{"compound": "Mn₂WO₅", "space_group": "P1", "method": "r²SCAN+U", "net spin moment [μB per atom]": 0.00}
{"compound": "CrO₂", "space_group": "Pmmn", "method": "r²SCAN+rVV10 fit to orders, Monte Carlo", "critical temperature of a spin model fitted to magnetic configurations [K]": 719}
{"compound": "NbMoO₂", "space_group": "P2₁/c", "method": "r²SCAN", "atomic volume [Å³/atom]": 12.7}
{"compound": "Ni₂Hf₂Ti₃O₁₂", "space_group": "Pc", "method": "r²SCAN+U", "remark": "not an altermagnet", "maximum spin polarization of the current over all directions [%]": 0.00, "maximum altermagnetic spin splitting [eV]": 0.00, "average altermagnetic spin splitting [eV]": 0.000}
{"compound": "Sn₂NbSiS₆", "space_group": "P1̄", "method": "r²SCAN+rVV10", "crystallographic density Dx [g/cm^3]": 3.95, "signed distance to the hull of all other phases (positive above) [meV per atom]": 54, "crystal binding energy relative to isolated atoms [eV per atom]": 4.46, "electronic DOS g(EF) [per eV per atom]": 0.26}
{"compound": "Ti₂SnO₆", "space_group": "P2/c", "method": "r²SCAN+rVV10", "heat of formation [eV per atom]": -2.89}
{"compound": "Ga₂GeTe₄", "space_group": "P1", "method": "r²SCAN+rVV10", "atomic volume [Å³/atom]": 30.4}
{"compound": "Re₃HSe₄", "space_group": "Cmcm", "system": "(001) surface", "method": "r²SCAN+rVV10", "surface energy σ [J m⁻²]": 0.45}
{"compound": "Li₃Be₂(PO₄)F₄", "space_group": "I4̄", "system": "(100) surface", "method": "r²SCAN", "surface energy σ [J m⁻²]": 0.61}
{"compound": "Co₂PdPt", "space_group": "P6̄m2", "method": "r²SCAN", "crystallographic density Dx [g/cm^3]": 13.16, "signed distance to the hull of all other phases (positive above) [meV per atom]": 130, "crystal binding energy relative to isolated atoms [eV per atom]": 4.78, "electronic DOS g(EF) [per eV per atom]": 0.91}
{"compound": "MnFe₂NiGe₂", "space_group": "P3̄m1", "method": "r²SCAN", "elastic shear modulus [GPa]": 60, "Young's modulus [GPa]": 158}
{"compound": "CsK2LiGe4", "space_group": "Pnma", "method": "HSE06", "calculated band gap [eV]": 1.85}